First-principles data

## Ti (space group Fm-3m), (110) surface, 8.6 Å film
DFT-PBEsol results
density of states within about 0.2 eV of the Fermi level: 1.496 states/eV per atom

## CoNi2Al2 (space group Imm2), (010)-oriented surface, film thickness 5.3 Å
DFT-PBE results
density of states within about 0.2 eV of the Fermi level: 1.194 states/eV per atom

## TaMoS4 (space group C2/m), sheet, 2 layers thick
DFT (LDA) results
density of states within about 0.2 eV of the Fermi level: 0.464 states/eV per atom

## fluorite-type cobalt disilicide (space group Fm-3m)
DFT-PBEsol results
density of states within about 0.2 eV of the Fermi level: 0.337 states/eV per atom
mean Fermi velocity: 7.629 10⁵ m/s

## AlCu (space group Pmmn), (001) surface, 15.5 Å film
DFT-r2SCAN results
density of states within about 0.2 eV of the Fermi level: 0.331 states/eV per atom

## V2NbTa2C5 (space group Immm), (010)-oriented surface, film thickness 8.8 Å
DFT-PBE results
density of states within about 0.2 eV of the Fermi level: 0.479 states/eV per atom

## Cr3B4 (space group Immm), (100)-oriented surface, film thickness 5.8 Å
DFT (LDA) results
remark: doubtful
density of states within about 0.2 eV of the Fermi level: 0.815 states/eV per atom

## 3R-niobium disulphide, sheet, 5 layers thick
r²SCAN+D3(BJ) results
density of states within about 0.2 eV of the Fermi level: 0.921 states/eV per atom

## MnPdNiAl (space group P4mm)
DFT-PBEsol results
density of states within about 0.2 eV of the Fermi level: 0.541 states/eV per atom
mean Fermi velocity: 4.866 10⁵ m/s
spin polarisation near the Fermi level: -28.00 %
largest spin moment on one atom: 3.690 μB

## WMoN2 (space group P3m1)
DFT-r2SCAN results
density of states within about 0.2 eV of the Fermi level: 0.628 states/eV per atom
mean Fermi velocity: 3.818 10⁵ m/s

## molybdenum mononitride, (11-20) film, t ≈ 9 Å, outermost Mo atoms replaced with Ti
DFT-PBE results
density of states within about 0.2 eV of the Fermi level: 0.452 states/eV per atom
spin polarisation near the Fermi level: 18.04 %
largest spin moment on one atom: 0.256 μB

## PtNiSi2 (space group Pmn21), (100)-oriented surface, film thickness 3.5 Å
DFT-r2SCAN results
density of states within about 0.2 eV of the Fermi level: 0.693 states/eV per atom